MgPd4Sb in C2/m, neutral Sb-on-Pd antisite (next to 3 Mg, 7 Pd and 2 Sb), 36-atom cell; TM; DOS near E_F (about ±0.4 eV) 0.385 states/eV per atom
Cr₆MnFe in P4/mmm, Ni substituting for Fe, 1 in 4; DFT (r2SCAN) (remark: doubtful); largest atomic spin magnetic moment 3.436 Bohr magnetons
Mg4Cd4Se5Te3 in Pm, In substituting for Mg (site 2 of 4), 1 in 8; hybrid DFT (HSE06) (remark: doubtful); net spin magnetisation per cell 0.000 Bohr magnetons; largest atomic spin magnetic moment 0.000 Bohr magnetons
(110)-oriented VMnFeGa surface in F-43m, 8.0 Å film; BEEF-vdW (remark: doubtful); net spin moment 0.82 μ_B/atom
La₃RhPt₂Sn₃ in P31m; DFT (r2SCAN); DOS near E_F (about ±0.4 eV) 0.380 states/eV per atom
ScRhPtSn in I-4m2, (100) surface, 6.3 Å film; DFT (r2SCAN); surface energy σ 1.49 J m-2
(110)-oriented CrTaC₂ surface in P4/mmm, 6.5 Å film; DFT (r2SCAN) (remark: doubtful); net spin moment 0.57 μ_B/atom
ordered Hf₀.₂Zr₀.₂Ti₀.₆N in I4mm, neutral Ti vacancy (site 1 of 3), 50-atom cell; DFT (PBEsol); DOS near E_F (about ±0.4 eV) 0.369 states/eV per atom
(11-20)-oriented SrSn₂Te₃ surface in P-3m1, 11.3 Å film; hybrid DFT (HSE06); ionization potential (IP) 4.24 eV
Zr₂N₂Te in P-3m1, neutral Te vacancy, 30-atom cell; DFT (r2SCAN); DOS near E_F (about ±0.4 eV) 0.188 states/eV per atom
(010)-oriented TiMo₈ surface in C2/m, 6.6 Å film; hybrid DFT (HSE06) (remark: doubtful: it includes the strain energy of another functional's geometry); surface energy σ 3.31 J m-2
(101)-oriented scheelite ZrGeO₄ surface, 13.3 Å film; LAK; ionization potential (IP) 6.44 eV
LaYCu₂O₂Te₂ in P4mm, neutral O vacancy, 32-atom cell; DFT (r2SCAN); average outward movement of the atoms coordinating the defect site 0.060 Å; maximum displacement of a host atom from its unrelaxed position 0.086 Å
(100)-oriented Sc₄CNO₂ surface in I4/mmm, 9.0 Å film; MS1; theoretical band-gap energy 0.00 eV
MgZn2P2 in P-3m1, (11-20) surface, 3.9 Å film; hybrid DFT (HSE06); conduction band minimum below the vacuum level 3.28 eV
RbTlS in P3m1; hybrid DFT (HSE06); theoretical band-gap energy 2.14 eV